Computed values

HSE06+D3 gives Cd4I5Br3 [Pm, No. 6] a mixing enthalpy with respect to R-3m CdBr2 and R-3m CdI2 of 6.048 meV atom⁻¹.